Computed values

The band of the antisymmetric C-H stretch of CH3 bonded to C (2 modes per cell) at the reacting site before the step O-H* + O-Ru(EtCp)* → (O)2Ru* + EtCpH (earlier: Ru(EtCp)(dmpd) binds at O-H and loses dmpd as Hdmpd; dmpd = 2,4-dimethylpentadienyl) on SiO2 (amorphous, surface OH: 4.1 nm⁻²) (1.5 nm² cell) was studied in r2SCAN+rVV10 (remark: one small patch, and a learned potential made the glass), where its mean internuclear distance r of the bonds taking part in the stretch equals 1.093 Å and its bond-parallel Cartesian force constant k∥ between the two bonded atoms equals 29.9 eV/Å². A calcium–carbon defect pair (CaAl–CO) in corundum (Al2O3) (charge +1) was studied in r²SCAN, where its partial charge q from Bader analysis of one O atom 2.7 Å away from the defect center, the lower in signed value of 2 types there equals -1.68 e, its q_Bader(O) for one atom 2.7 Å from the defect center (higher of 2 distinct values at this distance) equals -1.62 e, its Bader charge on a single O atom at 2.8 Å from the defect centre equals -1.64 e, its O Bader charge (mean of 2 atoms, 2.9 Å from defect centre) equals -1.68 e, its Bader charge on a single O atom at 3.0 Å from the defect centre equals -1.69 e and its Bader charge on a single O atom at 3.2 Å from the defect centre equals -1.62 e.